Simulation summary

When LiCa₃O [Pm-3m] is calculated with r2SCAN, the maximum local magnetic moment is 0.15 Bohr magnetons, the volume magnetization μ0M is 0.00 T, the magnitude of the spin polarization at the Fermi level is 0.00 % and the energy of the lowest non-ferromagnetic order relative to the ferromagnetic state is -4 meV per magnetic atom.
We ran r2SCAN+U on Na₃CaFe₂(PO₄)₃ [Cmcm] and found that its maximum local magnetic moment is 3.43 Bohr magnetons, its volume magnetization μ0M is 0.00 T and its energy of the lowest non-ferromagnetic order relative to the ferromagnetic state is -2 meV per magnetic atom.
We ran r2SCAN on Ba3Nb3O6(BO3)2 [P-62m] (remark: the magnetic order is undecided) and found that its maximum local magnetic moment is 0.48 Bohr magnetons, its volume magnetization μ0M is 0.13 T, its magnitude of the spin polarization at the Fermi level is 82 % and its energy of the lowest non-ferromagnetic order relative to the ferromagnetic state is 0.0 meV per magnetic atom.
When FeGa3As4 [P-4m2] is calculated with r2SCAN, the maximum local magnetic moment is 3.34 Bohr magnetons, the volume magnetization μ0M is 0.00 T and the energy of the lowest non-ferromagnetic order relative to the ferromagnetic state is -388 meV per magnetic atom.
We ran PBEsol on Zr6MnCo12ZnAl6 [R-3] (remark: the magnetic order is undecided) and found that its maximum local magnetic moment is 3.05 Bohr magnetons, its volume magnetization μ0M is 0.10 T, its magnitude of the spin polarization at the Fermi level is 46 % and its energy of the lowest non-ferromagnetic order relative to the ferromagnetic state is 2 meV per magnetic atom.
When Nd₃Ni₂Sb₃O₁₄ [C2] is calculated with r2SCAN+U (remark: 4f moments left out), the maximum local magnetic moment is 1.73 Bohr magnetons, the volume magnetization μ0M is 0.00 T and the energy of the lowest non-ferromagnetic order relative to the ferromagnetic state is -1 meV per magnetic atom.
When Mn₄GaAl₅ [C2/m] is calculated with r2SCAN, the maximum local magnetic moment is 3.04 Bohr magnetons, the volume magnetization μ0M is 0.89 T, the magnitude of the spin polarization at the Fermi level is 18 % and the energy of the lowest non-ferromagnetic order relative to the ferromagnetic state is 24 meV per magnetic atom.
We ran r2SCAN+U on MgMnO₂ [R-3m] and found that its maximum local magnetic moment is 4.24 Bohr magnetons, its volume magnetization μ0M is 0.00 T and its energy of the lowest non-ferromagnetic order relative to the ferromagnetic state is -43 meV per magnetic atom.
When tapiolite-(Mn) (MnTa₂O₆) is calculated with r2SCAN+U, the maximum local magnetic moment is 4.20 Bohr magnetons, the volume magnetization μ0M is 0.00 T and the energy of the lowest non-ferromagnetic order relative to the ferromagnetic state is -5 meV per magnetic atom.
We ran r2SCAN on Ti2VMn5Co4Ge4 [P-42m] and found that its maximum local magnetic moment is 3.17 Bohr magnetons, its volume magnetization μ0M is 0.24 T, its magnitude of the spin polarization at the Fermi level is 100 % and its energy of the lowest non-ferromagnetic order relative to the ferromagnetic state is 5 meV per magnetic atom.
When Mg₂Cr₃VO₈ [R-3m] is calculated with r2SCAN+U, the maximum local magnetic moment is 2.43 Bohr magnetons, the volume magnetization μ0M is 0.08 T and the energy of the lowest non-ferromagnetic order relative to the ferromagnetic state is -28 meV per magnetic atom.
When TiVH3 [R3m] is calculated with r2SCAN, the maximum local magnetic moment is 0.98 Bohr magnetons, the volume magnetization μ0M is 0.00 T, the magnitude of the spin polarization at the Fermi level is 0.00 % and the energy of the lowest non-ferromagnetic order relative to the ferromagnetic state is -61 meV per magnetic atom.
Experiment gives LaMnO3 (Pnma) an ordered moment of 3.9 μB (perovskite, for Mn). We ran HSE06 on LaMnO₃ [Pnma] and found that its maximum local magnetic moment is 3.29 Bohr magnetons, its volume magnetization μ0M is 0.00 T and its energy of the lowest non-ferromagnetic order relative to the ferromagnetic state is -6 meV per magnetic atom.
We ran r2SCAN on TiNb2 [Fmmm] and found that its maximum local magnetic moment is 0.55 Bohr magnetons, its volume magnetization μ0M is 0.00 T, its magnitude of the spin polarization at the Fermi level is 0.00 % and its energy of the lowest non-ferromagnetic order relative to the ferromagnetic state is -7 meV per magnetic atom.
We ran r2SCAN on NbV₂O₃ [P4/mmm] and found that its maximum local magnetic moment is 1.11 Bohr magnetons, its volume magnetization μ0M is 0.00 T, its magnitude of the spin polarization at the Fermi level is 0.00 % and its energy of the lowest non-ferromagnetic order relative to the ferromagnetic state is -44 meV per magnetic atom.
When Cu₂ZnNiO₄ [P4₁22] is calculated with r2SCAN+U, the maximum local magnetic moment is 1.64 Bohr magnetons, the volume magnetization μ0M is 0.00 T and the energy of the lowest non-ferromagnetic order relative to the ferromagnetic state is -78.8 meV per magnetic atom.
When Cu3PdO3 [C2/c] is calculated with r2SCAN+U, the maximum local magnetic moment is 0.63 Bohr magnetons, the volume magnetization μ0M is 0.00 T and the energy of the lowest non-ferromagnetic order relative to the ferromagnetic state is -14 meV per magnetic atom.
When BaLa₂CoS₅ [I4/mcm] is calculated with r2SCAN, the maximum local magnetic moment is 2.26 Bohr magnetons, the volume magnetization μ0M is 0.00 T and the energy of the lowest non-ferromagnetic order relative to the ferromagnetic state is -12 meV per magnetic atom.
When Li₂Ba₃Fe₄As₆ [Fmmm] is calculated with r2SCAN, the maximum local magnetic moment is 3.04 Bohr magnetons, the volume magnetization μ0M is 0.00 T, the magnitude of the spin polarization at the Fermi level is 0.00 % and the energy of the lowest non-ferromagnetic order relative to the ferromagnetic state is -342.3 meV per magnetic atom.
When Be₄Ti₂O₇ [Cmc2₁] is calculated with r2SCAN, the maximum local magnetic moment is 1.16 Bohr magnetons, the volume magnetization μ0M is 0.21 T and the energy of the lowest non-ferromagnetic order relative to the ferromagnetic state is 1 meV per magnetic atom.
When V₂SiTe₄ [P-1] is calculated with r2SCAN+rVV10, the maximum local magnetic moment is 1.25 Bohr magnetons, the volume magnetization μ0M is 0.00 T and the energy of the lowest non-ferromagnetic order relative to the ferromagnetic state is -83 meV per magnetic atom.
We ran r2SCAN on CaSc2BC3 [Cmcm] and found that its maximum local magnetic moment is 0.49 Bohr magnetons, its volume magnetization μ0M is 0.00 T and its energy of the lowest non-ferromagnetic order relative to the ferromagnetic state is -14 meV per magnetic atom.
We ran r2SCAN on CeTa₃Se₆ [P6₃22] (remark: the magnetic order is undecided) and found that its maximum local magnetic moment is 1.06 Bohr magnetons and its volume magnetization μ0M is 0.00 T.
We ran r2SCAN on Li₄Ni₃Ti₂O₉ [C2/m] (remark: the magnetic order is undecided) and found that its maximum local magnetic moment is 1.62 Bohr magnetons, its volume magnetization μ0M is 0.45 T and its energy of the lowest non-ferromagnetic order relative to the ferromagnetic state is 0.0 meV per magnetic atom.